| Crystal | Symmetry | Method | Result |
|---|---|---|---|
| CdZnS$_{2}$ (cadmium zinc sulfide) | I$\bar{4}$2d | PBEsol | volume 21.8 Å³ per atom |
| AgTl$_{2}$AlF$_{6}$ (silver thallium aluminum fluoride) | Fm$\bar{3}$m | WC | calculated smallest direct gap 3.154 eV |